Computed values

Formula & System & Functional & Remark & Initial-state chemical shift of the O 1s binding energy from its mean in the defect-free film [eV] & Change in the atom's initial-state O 1s binding energy on introducing the defect [eV] \\
\hline
low-density amorphous structure of InGaZnO4 at 5.53 grams per cubic centimetre & O atom (bonded to 3 In and 1 Zn; 2.67 Å from the defect) at an O vacancy holding two H (charge +2; as one H on metal and a hydroxyl; the missing O was bonded to 3 In and 1 Ga; nearest metals Ga at 1.9 Å, In at 2.3 Å, In at 2.4 Å, In at 2.6 Å and In at 3.5 Å) & DFT (r2SCAN) & not checked against measurements; a learned potential made the glass; includes a lasting rearrangement of the glass; without the cell's charged background, about 0.2 eV higher per unit of positive charge; with the core hole its sign may differ & 0.14 & 0.17 \\